compound  space group  theory  remark  energy of mixing from Pd3Cd4 and Ni3Cd4 in the Immm structure [meV/atom]
NiPd2Cd4  I4/mmm  PET-OMat-S (machine-learned potential)  doubtful: the cell and its end members may not have kept one structure  5.205